Calculated properties

crystal & symmetry & case & method & remark & result \\
\hline
Fe-Al compound Fe$_{2}$Al & P$\bar{3}$m1, no. 164 & - & r2SCAN & - & formation energy -0.14 eV atom⁻¹ \\
Nd$_{5}$As$_{2}$O$_{10}$Cl & C2/m, no. 12 & - & HSE06 & 4f levels left out & calculated band gap 4.49 eV \\
tantalum niobium carbide Ta$_{4}$NbC$_{4}$ & I4/m, no. 87 & - & PBEsol & - & V/N 12.0 A^3/atom \\
titanium tantalum niobium carbide Ti$_{2}$Ta$_{2}$NbC$_{5}$ & R3m, no. 160 & - & r2SCAN & - & shear modulus of elasticity 215 GPa; modulus of elasticity in tension 521 GPa \\
Ba4P2O & Cmce & (131) surface & the study of adsorption in HSE06+D4 (starting from r²SCAN+rVV10's structures) & - & E$_{ads}$ of CO (HSE06+D4) -1.08 eV \\
strontium aluminum arsenide Sr$_{3}$AlAs$_{3}$ & Cmce, no. 64 & - & r²SCAN+rVV10 & - & magnetic moment 0.00 μ_B/atom \\
MnFeCo2 & P4/mmm & dilute Nb solute & r2SCAN & - & dissolution energy of niobium -0.47 eV; niobium solution energy E$_{sol}$ at saturation -0.01 eV; relaxation volume of the Nb solute 7.8 Å3 \\
Hg2AuAlSe4 & I-42m & - & r²SCANh & - & calculated direct band gap 0.36 eV; ρ 7.34 g/cm^3; decomposition energy (negative if stable) 65 meV per atom \\
Ti$_{3}$GeC$_{2}$ MAX phase & - & - & r2SCAN & - & elongation of the Wulff polyhedron 1.34; flatness of the equilibrium crystal shape 1; percentage area of the main crystallographic form in the equilibrium habit 43 %; mean surface energy of the equilibrium morphology 2.289 J m-2; E$_{form}$ (5 nm NP) -0.725 eV atom⁻¹; sphericity of the equilibrium crystal shape 0.93 \\
Sc-Co-Sn compound ScCoSn & Pnma, no. 62 & (210) face & r2SCAN & - & electron work function 3.91 eV \\
lead copper zirconium oxide Pb$_{7}$CuZr$_{8}$O$_{24}$ & P1, no. 1 & - & B3LYP & - & formation energy -2.68 eV atom⁻¹ \\
Ti6CSe2 & C2/m & - & r2SCAN & - & ρ 5.69 g/cm^3; decomposition energy (negative if stable) 13 meV per atom; cohesive energy 5.40 eV atom⁻¹; density of states at the Fermi level 0.65 per eV per atom \\
cerium gold antimonide Ce$_{3}$Au$_{2}$Sb$_{3}$ & P6$_{3}$/mmc, no. 194 & (10$\bar{1}$5) face & r2SCAN & - & surface energy per unit area 0.85 J m-2 \\
La4Sb3 & I-43d & (310) surface & r2SCAN & - & surface energy per unit area 0.86 J m-2 \\
Cu$_{7}$Ag$_{16}$LiP$_{8}$S$_{32}$ & I$\bar{4}$, no. 82 & - & r2SCAN & - & formation energy -0.32 eV atom⁻¹ \\
iridium germanide Ir$_{3}$Ge$_{7}$ & Im$\bar{3}$m, no. 229 & (111) face & r2SCAN & - & surface energy per unit area 0.97 J m-2 \\
Ca$_{2}$Sr$_{2}$NF$_{5}$ & Immm, no. 71 & - & r²SCAN+rVV10 & - & bulk modulus B$_{0}$ 69 GPa \\
YZr5N4 & C2/m & interstitial Ga & r2SCAN & - & binding energy for single-Ga insertion -1.00 eV; V(host + one Ga atom) − V(host) 17.4 Å3; change in total magnetic moment of the cell on adding one Ga atom 0.00 Bohr magnetons \\
BiOS & I4/mmm & - & r²SCAN+D4 & - & ρ 7.62 g/cm^3; decomposition energy (negative if stable) 84 meV per atom \\
sodium cobalt oxide Na$_{4}$CoO$_{3}$ & Cc, no. 9 & (001) face & r²SCAN+rVV10 & - & surface energy per unit area 0.70 J m-2 \\
Pd-Pt-Bi compound PdPtBi$_{2}$ & P$\bar{3}$m1, no. 164 & - & r²SCAN+rVV10 & - & magnetic moment 0.00 μ_B/atom \\
La-Zn-Al compound La$_{2}$Zn$_{5}$Al & Amm2, no. 38 & - & r²SCAN+rVV10 & - & shear modulus of elasticity 44 GPa; modulus of elasticity in tension 109 GPa \\
hafnium titanium oxide Hf$_{2}$TiO$_{6}$ & Pbcn, no. 60 & - & r2SCAN & - & ε$_{∞}$ (r2SCAN) 5.03 \\
AcIr2Zn4 & P42/mnm & - & r2SCAN & - & V/N 17.7 A^3/atom \\
Pt5Se8 & F-43m & (211) surface & r2SCAN & - & surface energy per unit area 0.58 J m-2 \\
barium bismuth oxide Ba$_{2}$Bi$_{2}$O$_{5}$ & P2$_{1}$/c, no. 14 & Ag at the Bi position & the study of a defect (r²SCAN, against HSE06's band edges) & - & ΔH$_{f}$ of the defect at E$_{F}$ = E$_{VBM}$ + E$_{g}$/2 in its most favorable growth limit 1.51 eV \\
Nb16V15IO80 & Cm & - & r2SCAN & - & calculated band gap 2.19 eV \\
ilmenite nickel titanium oxide & - & - & r²SCAN+U & - & shear modulus of elasticity 92 GPa; modulus of elasticity in tension 240 GPa \\
wollastonite (monocalcium silicate) & P$\bar{1}$, no. 2 & - & HSE06 & - & calculated band gap 6.66 eV \\
Th-Rh compound Th$_{5}$Rh$_{2}$ & C2/c, no. 15 & - & r2SCAN & - & bulk modulus B$_{0}$ 69 GPa \\
palladium gold telluride PdAu$_{2}$Te$_{6}$ & P$\bar{3}$1m, no. 162 & (0001) face & optB86b-vdW & - & surface energy per unit area 0.46 J m-2 \\
iron niobium telluride FeNbTe$_{2}$ & P2$_{1}$/c, no. 14 & non-spin-polarized & r²SCAN+rVV10 & - & formation energy -0.20 eV atom⁻¹ \\